DFT results

## Ru(cod)(CO)3 adsorbed on Ru(0001) precovered with 1.3 cod per nm², 1.59 nm² cell, cod: 1,5-cyclooctadiene
rev-vdW-DF2 results
remark: this method missed its lab check on clean surfaces; an adsorbed state may be short-lived
surface binding energy of the adsorbate, E_b (negative if bound): -4.14 eV

## SiH₂Cl₂ on Si-terminated tetragonal WSi₂(112) with 6.4 preadsorbed Br atoms per nm², 1.24 nm² cell
r2SCAN+rVV10//rev-vdW-DF2 results
remark: the same calculation in rev-vdW-DF2 missed its lab check on clean surfaces; the surface itself rearranges; an adsorbed state may be short-lived; the layer has a lower arrangement that the search missed
surface binding energy of the adsorbate, E_b (negative if bound): -0.40 eV
ΔΔE_ads vs. clean surface (positive = weaker binding): -0.01 eV